First-principles data

formula, symmetry, system, method, remark, result
ScHfPt6, P4/mmm, "neutral Pt vacancy (next to 2 Hf, 8 Pt and 2 Sc), 32-atom cell", r2SCAN, -, density of states within about 0.4 eV of the Fermi energy 0.390 states/eV per atom
Cd₅S₄Se, #82, "(100) face, 13.9 Å thick film", r2SCAN, -, ionization energy 6.0 eV
Sc₄Rh₇Ge₆, #229, "Nb_Sc, substitution level 1/8", HSE06, -, substitution energy E_sub 1.9 eV
Nb₅Ru₆Pt, #12, "Ta_Nb (site 3 of 3), substitution level 1/10", HSE06, "doubtful: the cells may differ in a second way, such as a distortion that only some of them made, so their differences needn't come from the stated change", density of states within about 0.4 eV of the Fermi energy 0.401 states/eV per atom
β-PbO2, P42/mnm, "Al substituting for Pb, 1 in 8", PBEsol, -, substitution energy E_sub -3.2 eV
TiS₃, #63, "2D slab, layer number N = 1", revTPSS, -, ionization energy 5.3 eV
Ag₃Te, #194, "(101̄0) face, 10.7 Å thick film", r2SCAN, -, surface energy γ 0.2 J m⁻²
Mg3BN3, P4/mmm, "(110) surface, 10.9 Å film", HSE12s, -, CBM depth below vacuum 2.8 eV
Y₅RuAg₄, -, "(101) thin film, about 10 Å thick, orientation given in the ordered crystal's axes, with gold in place of the outermost silver", r2SCAN, -, density of states within about 0.2 eV of the Fermi energy 0.780 states/eV per atom
HfTa5Mn6, Cmmm, "(010) surface, 19.4 Å film", PBEsol, -, surface energy γ 3.2 J m⁻²
VCo₃Si₅, #119, "Oᵢ⁰, supercell of 36 atoms", HSE06, -, density of states within about 0.4 eV of the Fermi energy 0.229 states/eV per atom
TaNbW₄, #164, "(112̄0) face, 9.0 Å thick film", LDA, -, work function Φ 4.5 eV
ZrNi₃Zn₂, #164, "(101̄0) face, 7.2 Å thick film", r²SCAN+rVV10, -, work function Φ 3.5 eV
W₂Nb₂V₃CrC₆, #6, -, MACE-MPA-0 (machine-learned potential), -, frequency of the highest optical mode at Γ in the computed cell 601.8 1/cm; ΔH_mix relative to WNbV₂C₃ (R3m) and WNbCr₂C₃ (R3m) -9.766 meV/atom
Y₂OI₂, #12, -, r²SCAN+D3(BJ), -, density 5.115 g/cm³; mean distance to the closest neighbouring atom 2.574 Å; lattice parameter a 21.33 Å; unit-cell parameter b 3.989 Å; unit-cell parameter c 6.870 Å; β (conventional cell) 95.97 degrees
Hf₄C₃N, #123, "(110) face, 11.4 Å thick film", PBEsol, -, surface energy γ 1.8 J m⁻²